Formula, Space group, Method, Elastic constant (C11) [GPa], Elastic constant (C12) [GPa], Elastic constant (C13) [GPa], Elastic constant (C33) [GPa], Elastic constant (C44) [GPa], Elastic constant (C14) [GPa]
Ba4IrO6, R-3c, r2SCAN meta-GGA, 130, 67.5, 55.7, 175, 38.5, 1.8